First-principles data

Formula & Space group & Case & Functional & Result \\
\hline
SrCaAsBr & P4/mmm & - & DFT-HSE06 & calculated energy band gap 0.4 eV \\
GeSi2 & Imm2 & (010) surface, 11.7 Å film, hydrogen-capped & DFT-PBE & ionization energy 4.4 eV \\